First-principles data

- SrAg4Zn (No. 187): DFT (r2SCAN) single-crystal elastic constant C11 97.0 GPa, single-crystal elastic constant C12 48.2 GPa, single-crystal elastic constant C13 53.8 GPa, single-crystal elastic constant C33 124 GPa, single-crystal elastic constant C44 23.4 GPa